Calculated properties

At the PBE0-D3(BJ) level, gaseous Sb(NEt2)3 shows a shortest Sb-N distance (centre to ligand) of 2.017 Å, a longest Sb-N distance (centre to ligand) of 2.041 Å, an intrinsic atomic orbital charge on the central Sb of 1.09 e and a Bader charge on the central Sb of 1.61 e.